Calculated properties

When the surface reaction Zn(C2H5)2(ads) + IrF6(ads) → Zn(C2H5)2F(ads) + IrF5(ads) on Ir(111) is calculated with RPBE//rev-vdW-DF2 (remark: the path may rise further; only an estimate, as no saddle converged; a reactant or product has no intact minimum), the activation energy relative to the separately adsorbed reactants is 0.99 eV.

We ran ωB97M-V//ωB97X-D3(BJ) on gas-phase negative ion formation via e⁻ + CF3CN → CF3C⁻ + N (parent molecule: trifluoroacetonitrile) (remark: not checked against measurements) and found that its E_th (thermochemical, 0 K) is 6.68 eV.

When W(Al) in AlNi [Pm-3m] is calculated with RPBE (remark: not checked against measurements), the ΔE_f relative to the most stable W site (Ni-rich limit set by E_f = 0 for a native defect) is 0.00 eV, the ΔE_f relative to the most stable W site (Al-rich limit set by E_f = 0 for a native defect) is 0.61 eV and the formation energy relative to the most stable W site, at the midpoint of the chemical potential range is 0.00 eV.

When In on Hf's site in monoclinic HfO2 [P21/c] (charge -1) is calculated with DFT (r2SCAN), the separation between indium and its 4th closest neighboring oxygen atom is 2.22 Å, the bond-stretching force constant k between In and its 4th closest O atom is 3.2 eV/Å², the separation between indium and its 5th closest neighboring oxygen atom is 2.26 Å, the bond-stretching force constant k between In and its 5th closest O atom is 2.3 eV/Å², the separation between indium and its 6th closest neighboring oxygen atom is 2.27 Å and the bond-stretching force constant k between In and its 6th closest O atom is 1.6 eV/Å².

We ran PBEsol on r2SCAN+rVV10 geometries on TiO2:In (rutile, 2 In_Ti + 1 V_O in 12 f.u.) (stress-free Pm cell, most stable ordering found, in the frame of the ideal rutile cell with a ≤ b) (remark: not checked against measurements; the rutile cell can't hold a distortion that may lower it) and found that its average BEC of In along a is 3.66 e, its average Born effective charge of In along the b axis is 3.66 e, its mean Z*_cc(In) is 4.09 e, its average BEC of Ti along a is 5.56 e, its average Born effective charge of Ti along the b axis is 5.56 e and its mean Z*_cc(Ti) is 6.41 e.

When gas-phase negative ion formation via e⁻ + SbHBr2 → SbHBr⁻ + Br is calculated with PBE0-D3(BJ)//ωB97X-D3(BJ) (remark: not checked against measurements), the E_th (thermochemical, 0 K) is 1.11 eV.

When an ordered monolayer of the phosphonic acid C6H7O3P (R-PO(OH)2 → RPO3H* + ½ H2, R = phenyl) on bare W(110) surface is calculated with optB88-vdW on rev-vdW-DF2 geometries (remark: this kind of calculation missed its lab check), the surface coverage that minimizes the energy per molecule (out of 3.54, 4.04 and 4.72) is 4.72 molecules/nm².

When an isolated slab with 6 metal-atom layers built from bulk P42/nmc ZrO2 in the (110) orientation (indexed in a 3.6 × 3.6 × 5.2 Å basis, double-sided HCl adsorption, 2 per side per 26 Å² cell) is calculated with HSE06 on r2SCAN+rVV10 geometries (remark: not checked against measurements), the parent-crystal ΔE vs. bulk monoclinic (P21/c) is 95.3 meV per cation.

When an O atom (of a hydroxyl; neighbours In at 2.20 Å (which has 6 O), In at 2.29 Å (5 O); H at 0.982 Å; 0.98 Å from the defect) at interstitial H (charge -1; as a hydroxyl; nearest metals In at 2.5 Å, In at 2.6 Å, In at 2.6 Å, In at 2.7 Å and Zn at 3.4 Å) in In-Ga-Zn oxide (amorphous, 5:1:3 metal atomic ratio) is calculated with r2SCAN ΔSCF (remark: a learned potential made the glass; it may ionize in a larger cell; metals trap two of the electrons, and in HSE06 such forms are almost never as stable as charge +1; includes a lasting rearrangement of the glass; without the cell's charged background, about 0.2 eV higher per unit of positive charge), the ΔBE(O 1s) relative to the O mean in the defect-free film is 0.91 eV.

We ran HSE06 ΔSCF on r2SCAN geometries on an O atom (neighbours Ga at 1.84 Å (which has 4 O), Zn at 1.89 Å (4 O), Zn at 1.95 Å (4 O)) in low-density a-InGaZnO4 (ρ = 5.53 g/cm³) (quenched structure 8, no defects) (remark: not checked against measurements; a learned potential made the glass) and found that its ΔBE(O 1s) relative to the O mean in the defect-free film is 0.00 eV.

When B(Te) in ZnTe is calculated with r2SCAN+rVV10 with HSE06 band edges (remark: spin-orbit coupling matters here, and is left out), the ε(2-/-) − E_v is 1.02 eV and the E_c − ε(2-/-) is 1.31 eV.

When PO* dissociation to O* and P* on the Ru(10-15) surface is calculated with harmonic transition-state theory on rev-vdW-DF2 (remark: this method missed its lab check on barriers), the 200 °C forward rate constant, log10(k/s⁻¹) is 7.6, the 300 °C forward rate constant, log10(k/s⁻¹) is 8.5, the 400 °C forward rate constant, log10(k/s⁻¹) is 9.2 and the log10(k_rev/s⁻¹) at 300 °C, per site at unit coverages is 0.0.

We ran transition-state theory on r2SCAN+rVV10 on the reaction O-H* + Ru(EtCp)2 → O-Ru(EtCp)* + EtCpH (Ru(EtCp)2 = bis(ethylcyclopentadienyl)ruthenium) at a full inhibitor layer of ethanol (bound by EtOH + OH* → C2H5O* + H2O; 5.4 per nm²) on amorphous Al2O3 with 7.2 OH per nm² (1.11 nm² cell, gas at 10 Pa) (remark: not checked against measurements; a higher saddle may lie on the way; from a constrained structure, not a true saddle; one patch of a glass that a learned potential made; the slab has a lower form; with estimated vibrations) and found that its lg(r_net / s⁻¹) per site, competing pathways excluded, T = 150 °C is -46.9, its lg(r_net / s⁻¹) per site, competing pathways excluded, T = 250 °C is -38.4 and its lg(r_net / s⁻¹) per site, competing pathways excluded, T = 350 °C is -32.6.

We ran DFT (LDA) on tantalum- and nitrogen-doped tetragonal HfO2 (space group P42/nmc) with Ta on 3.12% of the cation sites and N on 1.56% of the anion sites (fully relaxed, single Hf31TaO63N SQS) (remark: the same calculation in r2SCAN+rVV10 missed its lab check; the cell is held, and may deform if free; functionals disagree widely) and found that its mean static dielectric constant at fixed strain is 58.0, its smallest principal component of the clamped static dielectric tensor is 18.6, its ε_2^S (static, ε_1^S ≤ ε_2^S ≤ ε_3^S, principal values) is 77.0 and its maximum principal value of the clamped static dielectric tensor (constant strain) is 78.4.

When the aqueous conversion of [Sr(C4H4O6)(H2O)7] (capped square antiprismatic, singlet, ligand bound by 2 carboxyl O, protonated at alcohol O ×2) to [Sr(C4H4O6)(H2O)6] (dodecahedral, singlet, ligand bound by 2 carboxyl O, protonated at alcohol O ×2) (balanced by liquid water; ligand, in any protonation state: L-tartrate) is calculated with PBE0-D3(BJ)/SMD//B3LYP-D4 with no outer waters (remark: not checked against measurements), the ΔG⦵ at 25 °C is -13.4 kJ/mol.

We ran hybrid DFT (HSE06) on Na(C) in 3C-SiC [F-43m] and found that its r_min(Na–Si), charge state q = 0 is 2.35 Å and its Na dopant offset from the lattice site at q = 0 is 0.95 Å.